{"compound": "AuAl", "space_group": "P21/m", "system": "0.2 at.% excess Au, cell with β = 92°", "method": "PBEsol + transition-state theory with r2SCAN vibrations", "remark": "the same calculation in r2SCAN missed its lab check on diffusion in compounds; a lower path may exist", "diffusion activation energy Q of Al along [010] for net transport, not tracer diffusion, at 300 °C [eV]": 1.18, "log₁₀ of the b-axis Al diffusivity for net mass transport (not the tracer diffusivity) in cm²/s at 100 °C": -18.7, "log₁₀ of the b-axis Al diffusivity for net mass transport (not the tracer diffusivity) in cm²/s at 300 °C": -13.3, "log₁₀ of the b-axis Al diffusivity for net mass transport (not the tracer diffusivity) in cm²/s at 400 °C": -11.7}